Computed values

crystal  symmetry  case  functional  result
Cd2GaTaAs4  Pmm2  -  DFT-LDA  mean atomic volume 24.9 Å³/atom
NbBiLi₂O₆  #148  -0.5% biaxial strain parallel to (0001)  HSE06@PBE  theoretical Eg 2.71 eV